At the revTPSS level, Hf2ZrTiO8 (P-42m) (remark: doubtful: it includes the strain energy of another functional's geometry) shows an energy relative to the composition-weighted average of HfZrO4 and HfTiO4 in their Pban forms of -7.841 meV/atom.